Computed values

formula, space group, case, functional, remark, result
cubic LiCrRu₂, Fm3̄m, -, PBEsol, -, density of states N(E) averaged over approximately EF ± 0.2 eV 0.817 states/eV per atom; average Fermi velocity 3.462 10⁵ m/s
orthorhombic MoFe₂B₄(001), Immm, 12.5 Å film, PBEsol, -, density of states N(E) averaged over approximately EF ± 0.2 eV 0.509 states/eV per atom; spin polarisation in the vicinity of the Fermi level -47.68 %; largest on-site spin moment 1.632 Bohr magnetons
orthorhombic Pd₂GeSi(100), Pmn2₁, 6.9 Å film, PBEsol, -, density of states N(E) averaged over approximately EF ± 0.2 eV 0.368 states/eV per atom
Ge3Si3C2, P3m1, "(11-20) surface, 6.7 Å film", PBE, -, density of states N(E) averaged over approximately EF ± 0.2 eV 0.231 states/eV per atom
orthorhombic PtSi, Pnma, -, PBE, -, density of states N(E) averaged over approximately EF ± 0.2 eV 0.232 states/eV per atom
orthorhombic TaNbAsP(100), Imm2, 8.4 Å film, optB88-vdW, -, density of states N(E) averaged over approximately EF ± 0.2 eV 0.604 states/eV per atom
orthorhombic Cs₂ZrPAs(100), Immm, 5.2 Å film, PBE, -, density of states N(E) averaged over approximately EF ± 0.2 eV 0.924 states/eV per atom
RuRhAl2, -, "(110) film, about 10 Å thick, with Si for the outermost Al", vdW-DF-cx, -, density of states N(E) averaged over approximately EF ± 0.2 eV 0.446 states/eV per atom
RuIrNiCu, Pmm2, "(110) surface, 4.4 Å film", PBEsol, -, density of states N(E) averaged over approximately EF ± 0.2 eV 1.396 states/eV per atom
tetragonal In₂AsBi, P4mm, "two-dimensional structure, 1 layer", r²SCAN, -, density of states N(E) averaged over approximately EF ± 0.2 eV 0.236 states/eV per atom
monoclinic NbWMo₂S₈, Pm, "two-dimensional structure, 2 layers", RPBE, -, density of states N(E) averaged over approximately EF ± 0.2 eV 0.308 states/eV per atom
bcc Mo(111), -, 12.8 Å film, LDA, -, density of states N(E) averaged over approximately EF ± 0.2 eV 0.835 states/eV per atom
tetragonal FeCu₃(110), P4/mmm, 3.6 Å film, LDA, -, density of states N(E) averaged over approximately EF ± 0.2 eV 0.547 states/eV per atom; spin polarisation in the vicinity of the Fermi level -41.64 %; largest on-site spin moment 2.695 Bohr magnetons
hexagonal MoPI, P6₃mc, "two-dimensional structure, 1 layer", r²SCAN, doubtful, density of states N(E) averaged over approximately EF ± 0.2 eV 0.528 states/eV per atom
PtPdSi2, Pmc21, "(110) surface, 9.2 Å film", PBEsol, -, density of states N(E) averaged over approximately EF ± 0.2 eV 0.351 states/eV per atom
orthorhombic NbW(010), Cmmm, 6.7 Å film, r²SCAN, -, density of states N(E) averaged over approximately EF ± 0.2 eV 0.893 states/eV per atom